Computed values

HSE06 on r2SCAN geometries run on amorphous 2:1:1 indium-gallium-zinc oxide, In atom (neighbours O at 2.14, 2.19, 2.20, 2.22, 2.31 and 2.34 Å; nearest metal In at 3.30 Å; 4.3 Å from the defect) at an O vacancy (charge +1; the missing O was bonded to 3 In and 1 Zn; nearest metals In at 1.9 Å, Zn at 2.2 Å, In at 2.3 Å, In at 2.4 Å and Ga at 3.3 Å) (remark: a learned potential made the glass; this form is never the stable one in HSE06) finished: net s spin on the atom (in its PAW sphere) = 0.003 electrons, net p spin on the atom (in its PAW sphere) = 0.002 electrons, net d spin on the atom (in its PAW sphere) = 0.001 electrons
HSE06 hybrid DFT run on 1T-PtSe2 (monolayer, free-standing), defect: Cu adatom (remark: such values missed their lab check) finished: transition level above valence band (+1/0) = 1.06 eV, transition level below conduction band (+1/0) = 0.92 eV, transition level relative to the vacuum level (+1/0) = -5.07 eV, transition level above valence band (0/-1) = 1.64 eV, transition level below conduction band (0/-1) = 0.34 eV, transition level relative to the vacuum level (0/-1) = -4.49 eV
LAK on r2SCAN geometries run on amorphous 2:2:1 indium-gallium-zinc oxide, O atom (bonded to 2 Ga and 1 Zn; 2.82 Å from the defect) at interstitial H (charge +1; as a hydroxyl; nearest metals Zn at 2.4 Å, Zn at 2.6 Å, In at 2.7 Å, In at 2.7 Å and In at 2.8 Å) (remark: such values missed their lab check; a learned potential made the glass) finished: quadrupole coupling C_Q of ¹⁷O = 5.35 MHz
r2SCAN+rVV10 run on H-terminated Si(100)-(2×1) (one H per dimer atom), etch step (*Si)2(*SiH)Si(NH2) + HF(g) → (*Si)2SiF(NH2) + *SiH2 (HF breaking the Si-Si dimer bond), in-plane cell area of 1.18 nm² finished: Si-F distance at the transition state (a bond that the reaction forms) = 2.11 Å, Si-H distance at the transition state (a bond that the reaction forms) = 1.83 Å, F-H distance at the transition state (a bond that the reaction breaks) = 1.14 Å, Si-Si distance at the transition state (a bond that the reaction breaks) = 3.06 Å, lower bound on the transition state's imaginary frequency = 779 cm-1
B2GP-PLYP-D3(BJ)//ωB97X-D3(BJ) run on gas-phase dissociative electron attachment e⁻ + MoO2Me → Mo(O)Me⁻ + O (remark: not checked against measurements; a ground state's spin is unsure; spin-contaminated) finished: thermochemical threshold energy at 0 K = 5.81 eV
HSE06 hybrid DFT run on monoclinic ZrO2 [P21/c], Cu on Zr's site, charge +2, spin 3/2, about C1 symmetry, nucleus: O with 3 Zr at 2.19 to 2.27 Å, 6.23 Å from the atom with the most spin (remark: a lower, rearranged state exists; the ground state is unsure) finished: isotropic ¹⁷O hyperfine coupling a = -15.3 MHz, axial ¹⁷O hyperfine coupling b (A∥ = a + 2b) = -40.6 MHz, quadrupole coupling eQVzz/h of ¹⁷O = -14.3 MHz, field-gradient asymmetry η = 0.14, net spin on the atom (in its Voronoi cell) = 0.817 electrons, net s spin on the atom (in its PAW sphere) = 0.012 electrons
r2SCAN+rVV10 run on 6.25 cat.% Al-doped HfO2 in the m-phase (P21/c) with 1.56% of its O sites vacant for charge balance and the dopants progressively filling adjoining cation layers perpendicular to the b direction of the ferroelectric cell, variable-cell relaxation to zero stress, Hf30Al2O63 supercell finished: mean static permittivity (at fixed strain) = 17.5, lowest principal static permittivity (at fixed strain) = 15.3, middle principal static permittivity (at fixed strain) = 17.9, highest principal static permittivity (at fixed strain) = 19.3
r2SCAN meta-GGA run on Mg1 O1 [Fm-3m, #225], complex formed by substitutional gallium on the magnesium site and the magnesium vacancy, at the global minimum of its migration energy profile (remark: a rival form or path lies close; not checked against measurements) finished: lowest principal value of the elastic dipole (positive if it expands the crystal) (charge -1, Fermi level at the valence band top) = 1.3 eV, middle principal value of the elastic dipole (positive if it expands the crystal) (charge -1, Fermi level at the valence band top) = 1.3 eV, highest principal value of the elastic dipole (positive if it expands the crystal) (charge -1, Fermi level at the valence band top) = 1.9 eV
r2SCAN-D4//ωB97X-D3(BJ) run on gas-phase dissociative ionization e⁻ + Ta(NtBu)(NMe2) → Ta(NtBu)⁺ + NMe2 + 2 e⁻ (remark: not checked against measurements; a ground state's spin is unsure) finished: thermochemical threshold energy at 0 K = 10.39 eV
transition-state theory on r2SCAN+rVV10 run on a-Ta2O5 with an OH site density of 4.7 sites/nm², reaction [C4H9S]* + HfCl4 → Cl* + [C4H9S]HfCl3* at a full inhibitor layer of butanethiol (bound by BuSH + OH* → C4H9S* + H2O; 3.1 per nm²), less one molecule per cell,, in-plane cell area 1.27 nm², pressure of the gas 10 Pa (remark: not checked against measurements; an unconfirmed saddle; one patch of a glass that a learned potential made; the product can fall back, so it assumes a further step that takes 1 s; the slab has a lower form; with estimated vibrations) finished: log10 of the net rate per site in s⁻¹, ignoring competing reactions (150 °C) = -0.4, log10 of the net rate per site in s⁻¹, ignoring competing reactions (250 °C) = -0.3, log10 of the net rate per site in s⁻¹, ignoring competing reactions (350 °C) = -0.3
transition-state theory on r2SCAN+rVV10 run on clean Co(0001), reaction AcOH → OAc* + H* (by O-H scission; AcOH = acetic acid), in-plane cell area 0.84 nm², pressure of the gas 10 Pa (remark: this method missed its lab check on sticking probabilities; assumes that the H is carried off) finished: log10 of the net rate per site in s⁻¹, ignoring competing reactions (150 °C) = 4.5, log10 of the net rate per site in s⁻¹, ignoring competing reactions (250 °C) = 4.5, log10 of the net rate per site in s⁻¹, ignoring competing reactions (350 °C) = 4.4, log10 of the net rate per site in s⁻¹, ignoring competing reactions (450 °C) = 4.4
r2SCAN meta-GGA run on K interstitial in hydrogenated amorphous silicon nitride (a-SiN:H, 20 at.% H), defect charge 0, ensemble average over cells (remark: the glass is a bond-switching model; charge or spin leaves the guest in some cells) finished: Bader charge of K (at the transition state of migration) = 0.80 e, net spin moment (at the transition state of migration) = 1 μB, distance from K to its nearest atom (at the transition state of migration) = 2.24 Å, strain energy of the glass (at the transition state of migration) = 2.86 eV
r2SCAN+rVV10 run on clean Ru(0001), reaction Ru(EtCp)2 → C14H17Ru* + H* (by C-H scission; Ru(EtCp)2 = bis(ethylcyclopentadienyl)ruthenium) at a full inhibitor layer of butanoic acid (bound by nPrCOOH → C4H7O2* + ½ H2; 6.3 per nm²), less one molecule per cell,, supercell area of 1.57 nm² (remark: an unconfirmed saddle; the inhibitors move aside, over an unknown barrier) finished: reacting C-H distance at the transition state = 1.61 Å, reacting H-Ru distance at the transition state = 1.96 Å, reacting C-Ru distance at the transition state = 2.42 Å
ωB97M-V//ωB97X-D3(BJ) run on the gas-phase dissociation SnH2(NCMe)⁺ → SnH2⁺ (as loosely held pieces) + MeCN, NCMe: acetonitrile (remark: not checked against measurements) finished: dissociation energy at 0 K = 1.28 eV
r2SCAN meta-GGA run on amorphous Ga-Zn oxide (Ga:Zn = 2:1), 48 Ga atoms, defect-free, quenched sample 1 (remark: not checked against measurements; a learned potential made the glass) finished: mean initial-state Ga 1s binding-energy shift (of the 37 bonded to 4 O, relative to the mean of all) = 0.02 eV, mean initial-state Ga 1s binding-energy shift (of the 11 bonded to 5 O, relative to the mean of all) = -0.07 eV
r2SCAN-D4//PBE0-D3(BJ) run on gas-phase reaction GeCl2(OiPr)2 → GeCl(OiPr)2 + Cl finished: bond dissociation enthalpy at 298 K = 380.1 kJ/mol
r2SCAN meta-GGA run on amorphous InGaZnO4 (cooled at 3 K/ps), Ga atom (neighbours O at 1.80, 1.84 and 1.93 Å; H at 1.65 Å; nearest metal Zn at 3.05 Å; 1.65 Å from the defect) at an O vacancy holding one H (charge +1; as H on metal; the missing O was bonded to 1 In, 1 Ga and 2 Zn; nearest metals Ga at 1.9 Å, Zn at 2.1 Å, Zn at 2.5 Å, In at 2.6 Å and Ga at 3.5 Å) (remark: not checked against measurements; a learned potential made the glass; without the cell's charged background, about 0.2 eV higher per unit of positive charge; with the core hole its sign may differ) finished: initial-state Ga 1s binding-energy shift (relative to its element's mean in the defect-free film) = 0.15 eV, initial-state Ga 1s binding-energy shift (relative to the same atom without the defect) = 0.27 eV
ωB97M-V//ωB97X-D3(BJ) run on the gas-phase oxidative addition Ru(C2H5)Cp(CO) + H2O → RuH(C2H5)Cp(OH)(CO) (remark: this method missed its lab check on activation energies) finished: activation enthalpy at 298 K (from separated reactants, singlet path) = 104.6 kJ/mol
RPBE on rescaled r2SCAN geometries run on As1 Nb1 [I4_1md, #109], freestanding NW (wire axis ∥ [100], D = 0.44 nm), 3 atoms per unit cell, composition NbAs2, T = 300 K, transport along the wire axis (remark: not checked against measurements; very sensitive to the Fermi level) finished: ballistic conductance = 1.14 G₀, ballistic conductance per cross-sectional area = 0.568 ×10¹⁵ S/m², ratio to the bulk's ballistic conductance per area = 10.6, ratio to the bulk's conductivity (at the same constant relaxation time) = 8.35, share of the ballistic conductance in the majority spin channel = 99 %
HSE06 hybrid DFT run on wurtzite AlN with 33.3% Sc on the cation sublattice, the Sc atoms filling neighboring basal planes in turn, Al32Sc16N48 supercell, zero stress, monodomain finished: piezoelectric constant e33 = 1.62 C/m², piezoelectric constant e31 = -0.53 C/m², piezoelectric constant e15 = -0.38 C/m², piezoelectric constant e31,f of a clamped film = -1.28 C/m²
r2SCAN meta-GGA run on a Si dangling bond (backed by two N and one O) near the interface of Si4O5N2 on Si(001), 4.1 Å into the amorphous Si4O5N2 from interface 1, total charge 0, reaction: Si-H + HF → Si-F + H2 (remark: one path at one site in one model; an end point may not be fully relaxed; more than one step, with one saddle converged; not checked against measurements) finished: forward barrier = 1.04 eV
PBE0-D3(BJ)/SMD//B3LYP-D4 run on Si–O bond-breaking step in the wet etching of SiO2 (modeled by the Si(OH)F2-OSiH3 cluster) by aqueous HO2⁻ with retention of the etchant's O–O bond, 3 extra explicit H2O, [etchant] = 1 M, associative pathway (remark: this method missed its lab check) finished: Gibbs energy of the reactant complex relative to the separated reactants (25 °C) = -39.0 kJ/mol, Gibbs energy of the first transition state relative to the separated reactants (Si-O forms, 25 °C) = 15.3 kJ/mol, Gibbs energy of the first intermediate relative to the separated reactants (adduct, 25 °C) = -30.1 kJ/mol, Gibbs energy of the second transition state relative to the separated reactants (Si-O forms, 25 °C) = 5.0 kJ/mol, Gibbs energy of the second intermediate relative to the separated reactants (adduct, 25 °C) = 3.0 kJ/mol, Gibbs energy of the third transition state relative to the separated reactants (2 H transfers, 25 °C) = 37.2 kJ/mol
r2SCAN meta-GGA run on HfZrO4 [Pc], C on O's site next to Si on Hf's site, an ordered alloy, in its lowest form at each charge (remark: not checked against measurements) finished: relaxation volume (charge +1, Fermi level at the valence band top) = 4.2 Å³, relaxation volume (charge +1, Fermi level at the conduction band bottom) = 6.3 Å³
r2SCAN meta-GGA run on the Σ3 (55-1)/(117)[1-10] asymmetric tilt grain boundary in bcc W (remark: not checked against measurements) finished: work of separation = 5.88 J/m²